Compound  Case  Theory  Remark  Result
In-doped SiGe (F-43m, 2.2×10²⁰ cm⁻³, 0.926% of Si sites substituted)  ordered alloy, neutral dopants in a periodic supercell, undoped r2SCAN lattice parameters  r²SCAN  not checked against measurements  mean linear eigenstrain of the cell 0.085 %; linear lattice strain per unit dopant concentration 3.93 Å3; calculated bandgap variation arising from impurity-induced lattice strain alone 0.004 eV
As-doped Si₃Ge (P-4m2, 1.5×10²¹ cm⁻³, 12.5% of Ge sites substituted)  ordered alloy, neutral dopants in a periodic supercell, undoped r2SCAN lattice parameters  r²SCAN  not checked against measurements; rough, as the carriers share unlike valleys  mean linear eigenstrain of the cell -0.105 %; strain along the c axis if the cell were allowed to relax 0.008 %; lattice strain perpendicular to the c axis upon cell relaxation -0.162 %; linear lattice strain per unit dopant concentration -0.70 Å3; calculated bandgap variation arising from impurity-induced lattice strain alone -0.016 eV
Bi-doped GaAs (F-43m, 3.4×10²⁰ cm⁻³, 1.56% of As sites substituted)  periodically repeated neutral dopants, lattice constants fixed at the undoped r2SCAN values  r²SCAN  -  mean linear eigenstrain of the cell 0.183 %; linear lattice strain per unit dopant concentration 5.34 Å3
3C-SiC (space group F-43m) with 0.926% of the Si atoms replaced by Al (4.5×10²⁰ cm⁻³)  periodically repeated neutral dopants, lattice constants fixed at the undoped r2SCAN values  r²SCAN  not checked against measurements  mean linear eigenstrain of the cell 0.053 %; linear lattice strain per unit dopant concentration 1.18 Å3; calculated bandgap variation arising from impurity-induced lattice strain alone 0.001 eV
cubic SiC (3C, F-43m) with 6.25% of the silicon atoms replaced by tellurium (3.0×10²¹ cm⁻³)  periodically repeated neutral dopants, lattice constants fixed at the undoped r2SCAN values  r²SCAN  not checked against measurements  mean linear eigenstrain of the cell 0.868 %; linear lattice strain per unit dopant concentration 2.87 Å3; calculated bandgap variation arising from impurity-induced lattice strain alone 0.017 eV
Si3Ge (P-4m2) with Sb on 12.5% of the Ge sites (1.5×10²¹ cm⁻³)  ordered alloy, periodic array of neutral dopants, at the undoped r2SCAN lattice  r²SCAN  not checked against measurements; rough, as the carriers share unlike valleys  mean linear eigenstrain of the cell 0.394 %; strain along the c axis if the cell were allowed to relax 0.515 %; lattice strain perpendicular to the c axis upon cell relaxation 0.333 %; linear lattice strain per unit dopant concentration 2.61 Å3; calculated bandgap variation arising from impurity-induced lattice strain alone 0.017 eV
heavily hafnium-doped SnO₂ (P42/mnm) with 3.12% tin-site substitution (8.6×10²⁰ cm⁻³)  periodically repeated neutral dopants, lattice constants fixed at the undoped r2SCAN values  r²SCAN  not checked against measurements  mean linear eigenstrain of the cell 0.030 %; strain along the c axis if the cell were allowed to relax 0.009 %; lattice strain perpendicular to the c axis upon cell relaxation 0.040 %; linear lattice strain per unit dopant concentration 0.35 Å3; calculated bandgap variation arising from impurity-induced lattice strain alone -0.010 eV
Si₃Ge (P-4m2) doped with tin to 2.5×10²⁰ cm⁻³ (2.08% of the germanium sites)  ordered alloy, neutral dopants in a periodic supercell, undoped r2SCAN lattice parameters  r²SCAN  not checked against measurements  mean linear eigenstrain of the cell 0.083 %; strain along the c axis if the cell were allowed to relax 0.086 %; lattice strain perpendicular to the c axis upon cell relaxation 0.082 %; linear lattice strain per unit dopant concentration 3.31 Å3; calculated bandgap variation arising from impurity-induced lattice strain alone 0.005 eV
cubic SiC (3C, F-43m) with 3.7% of the carbon atoms replaced by bismuth (1.8×10²¹ cm⁻³)  periodically repeated neutral dopants, lattice constants fixed at the undoped r2SCAN values  r²SCAN  not checked against measurements  mean linear eigenstrain of the cell 1.515 %; linear lattice strain per unit dopant concentration 8.46 Å3; calculated bandgap variation arising from impurity-induced lattice strain alone 0.029 eV
C-doped InAs (F-43m, 6.6×10²⁰ cm⁻³, 3.7% of As sites substituted)  neutral dopants in a periodic supercell, undoped r2SCAN+rVV10 lattice parameters  r²SCAN  not checked against measurements  mean linear eigenstrain of the cell -0.639 %; linear lattice strain per unit dopant concentration -9.70 Å3; calculated bandgap variation arising from impurity-induced lattice strain alone 0.105 eV
InGaZnO₄ (R3m) containing 3.1×10²¹ cm⁻³ of Ce_Ga defects (25% of Ga sites)  Ga and Zn occupying separate layers, ordered neutral dopants, lattice vectors from the r2SCAN-relaxed undoped crystal  r²SCAN  not checked against measurements  mean linear eigenstrain of the cell 1.910 %; strain along the c axis if the cell were allowed to relax 1.329 %; lattice strain perpendicular to the c axis upon cell relaxation 2.201 %; linear lattice strain per unit dopant concentration 6.23 Å3; calculated bandgap variation arising from impurity-induced lattice strain alone -0.206 eV
InGaZnO₄ (R3m) containing 1.4×10²¹ cm⁻³ of Si_Zn defects (11.1% of Zn sites)  Ga and Zn occupying separate layers, ordered neutral dopants, lattice vectors from the r2SCAN-relaxed undoped crystal  r²SCAN  not checked against measurements  mean linear eigenstrain of the cell 0.226 %; strain along the c axis if the cell were allowed to relax 0.476 %; lattice strain perpendicular to the c axis upon cell relaxation 0.101 %; linear lattice strain per unit dopant concentration 1.66 Å3; calculated bandgap variation arising from impurity-induced lattice strain alone -0.033 eV